DFT results

Co<sub>4</sub>TeO<sub>8</sub> (P-1) | r2SCAN+U | V/N: 11.6 Å3/atom
Sc2HfRu2 (Cmmm) | DFT (r2SCAN) | V/N: 19.6 Å3/atom